{"formula": "Sr4As2Te", "sg": "Fd-3m", "xc": "PBEsol", "isotropic shear modulus μ (Hill approximation) [GPa]": 5.34, "Young's modulus E in the Hill approximation [GPa]": 15.11, "single-crystal elastic constant C11 [GPa]": 32.61, "single-crystal elastic constant C12 [GPa]": 28.73}
{"formula": "SrMg2Au", "sg": "Cmcm", "case": "(110) facet, 4.1-Å-thick slab", "xc": "HSE06", "calculated energy gap [eV]": 0.00}
{"formula": "orthorhombic LaTiO3", "case": "Sr on the La site (Sr_La), 1 of 8 replaced", "xc": "PET-OMAD-S (machine-learned potential)", "ΔE_sub [eV]": -1.28}
{"formula": "Sc8FeCu2", "sg": "C2/m", "xc": "MACE-MPA-0 (machine-learned potential)", "volume per atom [Å³ per atom]": 20.1}